formula & system & theory & remark & initial-state O 1s binding-energy shift (relative to its element's mean in the defect-free film) [eV] & initial-state O 1s binding-energy shift (relative to the same atom without the defect) [eV] \\
\hline
amorphous InGaZnO4 (cooled at 270 K/ps) & O atom (bonded to 2 In and 2 Zn; 3.40 Å from the defect) at an O vacancy (charge 0; the missing O was bonded to 2 In and 1 Zn; nearest metals Zn at 1.7 Å, In at 1.8 Å, In at 2.3 Å, Ga at 3.2 Å and Ga at 3.2 Å) & r2SCAN meta-GGA & not checked against measurements; a learned potential made the glass; with the core hole its sign may differ & -0.15 & 0.10 \\